{"formula": "RhCu2Al4", "sg": "Cmmm", "xc": "DFT-r2SCAN", "electronic DOS in a window of about ±0.2 eV centered on the Fermi energy [states/eV per atom]": 0.228}
{"formula": "LaNiRuSi2", "sg": "P4/nmm", "xc": "DFT-PBEsol", "electronic DOS in a window of about ±0.2 eV centered on the Fermi energy [states/eV per atom]": 0.545}
{"formula": "HfMnAg", "sg": "I4mm", "xc": "DFT-HSE06", "electronic DOS in a window of about ±0.2 eV centered on the Fermi energy [states/eV per atom]": 0.413, "spin polarization P close to the Fermi level [%]": -56.30, "largest single-site spin moment (m_max) [μ_B]": 3.852}
{"formula": "CdRhSi2", "sg": "P4/nmm", "case": "in the unit cell of ZnRhSi2", "xc": "v2-sregTM", "electronic DOS in a window of about ±0.2 eV centered on the Fermi energy [states/eV per atom]": 0.272}
{"formula": "CuIn2Bi", "sg": "R3m", "case": "under 6 GPa pressure", "xc": "OFR2", "electronic DOS in a window of about ±0.2 eV centered on the Fermi energy [states/eV per atom]": 0.414, "avg. Fermi velocity vF [10⁵ m/s]": 9.335}
{"formula": "Mn2B3", "sg": "P63/mmc", "xc": "TASK", "electronic DOS in a window of about ±0.2 eV centered on the Fermi energy [states/eV per atom]": 0.445}
{"formula": "Ba2FeTaO6", "sg": "P4/mmm", "case": "+1.6% isotropic strain within the (001) plane", "xc": "r2SCAN+SOC", "remark": "not the ground state", "electronic DOS in a window of about ±0.2 eV centered on the Fermi energy [states/eV per atom]": 0.129, "largest single-site spin moment (m_max) [μ_B]": 4.068, "highest atom-resolved orbital moment mL in absolute value [μ_B]": 0.027}
{"formula": "Cr2GaC MAX phase", "case": "under biaxial strain of -3% in the (0001) plane, other dimensions fixed", "xc": "AM05", "electronic DOS in a window of about ±0.2 eV centered on the Fermi energy [states/eV per atom]": 0.696}
{"formula": "Ta4Ir", "sg": "I4/m", "xc": "DFT-PBEsol", "electronic DOS in a window of about ±0.2 eV centered on the Fermi energy [states/eV per atom]": 0.574, "GH [GPa]": 89.30, "modulus of elasticity (Hill average) [GPa]": 238.8, "single-crystal elastic constant C11 [GPa]": 360.6, "single-crystal elastic constant C12 [GPa]": 181.6, "single-crystal elastic constant C13 [GPa]": 191.6}
{"formula": "Sc5FeAg4", "sg": "P4/mmm", "xc": "DFT-PBEsol", "electronic DOS in a window of about ±0.2 eV centered on the Fermi energy [states/eV per atom]": 0.860}
{"formula": "InTi3Bi5", "sg": "P6/mmm", "xc": "DFT-r2SCAN", "remark": "doubtful", "electronic DOS in a window of about ±0.2 eV centered on the Fermi energy [states/eV per atom]": 0.663}
{"formula": "Y4Co4InGa", "sg": "C2", "case": "spin polarisation off", "xc": "DFT-HSE06", "electronic DOS in a window of about ±0.2 eV centered on the Fermi energy [states/eV per atom]": 0.462, "ΔE vs. the FM-initialized calculation [meV per Co atom]": 638.2}
{"formula": "SmPt2Zn2", "sg": "P4/mmm", "case": "+0.8% isotropic strain within the (110) plane", "xc": "mTASK", "electronic DOS in a window of about ±0.2 eV centered on the Fermi energy [states/eV per atom]": 1.247, "spin polarization P close to the Fermi level [%]": 79.21}
{"formula": "Fe2CoPt2Ni3", "sg": "Pmmm", "case": "under 4 GPa pressure", "xc": "revTPSS", "electronic DOS in a window of about ±0.2 eV centered on the Fermi energy [states/eV per atom]": 0.567, "spin polarization P close to the Fermi level [%]": -39.52, "largest single-site spin moment (m_max) [μ_B]": 3.000}
{"formula": "ZrNbInC", "sg": "P-3m1", "xc": "OFR2", "electronic DOS in a window of about ±0.2 eV centered on the Fermi energy [states/eV per atom]": 0.325}
{"formula": "FeCu3", "sg": "I4/mmm", "xc": "LDA+SOC", "electronic DOS in a window of about ±0.2 eV centered on the Fermi energy [states/eV per atom]": 0.925, "largest single-site spin moment (m_max) [μ_B]": 2.556, "highest atom-resolved orbital moment mL in absolute value [μ_B]": 0.074}
{"formula": "rutile VO2", "sg": "P4_2/mnm", "case": "[110], [001] shear strain component = +1.2%", "xc": "DFT-r2SCAN", "electronic DOS in a window of about ±0.2 eV centered on the Fermi energy [states/eV per atom]": 0.458, "spin polarization P close to the Fermi level [%]": 100, "largest single-site spin moment (m_max) [μ_B]": 1.118, "E(ε) − E(0) [meV per atom]": 0.571, "shear component of the stress tensor [GPa]": 1.559}
{"formula": "SrP", "sg": "Fm-3m", "xc": "DFT (LDA)", "electronic DOS in a window of about ±0.2 eV centered on the Fermi energy [states/eV per atom]": 1.551, "avg. Fermi velocity vF [10⁵ m/s]": 3.236}
{"formula": "Ta5Nb4", "sg": "I4/mmm", "xc": "DFT-r2SCAN", "electronic DOS in a window of about ±0.2 eV centered on the Fermi energy [states/eV per atom]": 1.333}
{"formula": "YbMn2Ga2", "sg": "I4/mmm", "xc": "DFT-PBEsol", "remark": "not the ground state; 4f moments left out", "electronic DOS in a window of about ±0.2 eV centered on the Fermi energy [states/eV per atom]": 0.848, "spin polarization P close to the Fermi level [%]": -47.13, "largest single-site spin moment (m_max) [μ_B]": 2.616}
{"formula": "CrMoC2", "sg": "P-6m2", "xc": "DFT-HSE06", "electronic DOS in a window of about ±0.2 eV centered on the Fermi energy [states/eV per atom]": 0.208, "avg. Fermi velocity vF [10⁵ m/s]": 4.507, "GH [GPa]": 266.1, "modulus of elasticity (Hill average) [GPa]": 649.8, "single-crystal elastic constant C11 [GPa]": 667.9, "single-crystal elastic constant C12 [GPa]": 234.2}
{"formula": "Ni7Mg", "sg": "Fm-3m", "case": "+0.5% isotropic strain within the (001) plane", "xc": "DFT-PBEsol", "electronic DOS in a window of about ±0.2 eV centered on the Fermi energy [states/eV per atom]": 1.269, "spin polarization P close to the Fermi level [%]": -63.42, "largest single-site spin moment (m_max) [μ_B]": 0.443, "E_MCA (positive: easy axis, negative: easy plane) [meV per atom]": 0.002, "MCA energy density (+ easy axis, − easy plane) [MJ/m³]": 0.036, "orbital magnetic moment μL of the most magnetic species [μ_B]": 0.033}
{"formula": "cubic V3Si", "xc": "DFT-HSE06", "remark": "doubtful: the average over energy may be far from the value at the Fermi level itself, and can even change the other way", "electronic DOS in a window of about ±0.2 eV centered on the Fermi energy [states/eV per atom]": 0.977}
{"formula": "HfTiAsB", "sg": "P63mc", "xc": "LDA (VWN)", "electronic DOS in a window of about ±0.2 eV centered on the Fermi energy [states/eV per atom]": 0.336}
{"formula": "MAX-phase Ta2GaC", "case": "+2% isotropic strain within the (0001) plane", "xc": "BLYP", "electronic DOS in a window of about ±0.2 eV centered on the Fermi energy [states/eV per atom]": 0.472, "E(ε) − E(0) [meV per atom]": 9.462, "mean in-plane stress (negative in compression) [GPa]": 4.718}
{"formula": "L12 LaSn3", "sg": "Pm-3m", "xc": "DFT (LDA)", "remark": "doubtful", "electronic DOS in a window of about ±0.2 eV centered on the Fermi energy [states/eV per atom]": 0.581}
{"formula": "Ti5Ni3", "sg": "P4/mmm", "xc": "DFT (LDA)", "electronic DOS in a window of about ±0.2 eV centered on the Fermi energy [states/eV per atom]": 1.121}
{"formula": "Sc4AgNi2Zn", "sg": "R-3m", "xc": "BLYP", "electronic DOS in a window of about ±0.2 eV centered on the Fermi energy [states/eV per atom]": 0.777}
{"formula": "VNi5As", "sg": "P4/mmm", "xc": "DFT (LDA)", "electronic DOS in a window of about ±0.2 eV centered on the Fermi energy [states/eV per atom]": 1.083, "spin polarization P close to the Fermi level [%]": 10.80, "GH [GPa]": 65.49, "modulus of elasticity (Hill average) [GPa]": 178.4, "single-crystal elastic constant C11 [GPa]": 265.9, "single-crystal elastic constant C12 [GPa]": 195.5}
{"formula": "CoTi2S4", "sg": "C2/m", "case": "under 6 GPa pressure", "xc": "MS-PBEl", "electronic DOS in a window of about ±0.2 eV centered on the Fermi energy [states/eV per atom]": 0.545}
{"formula": "Ba3BiO", "sg": "Pm-3m", "case": "under biaxial strain of +2% in the (111) plane, other dimensions fixed", "xc": "SCAN", "electronic DOS in a window of about ±0.2 eV centered on the Fermi energy [states/eV per atom]": 0.545}
{"formula": "ZrTi2PdSi4", "sg": "Pm", "case": "+1.6% isotropic strain within the (010) plane", "xc": "LAK", "electronic DOS in a window of about ±0.2 eV centered on the Fermi energy [states/eV per atom]": 0.409}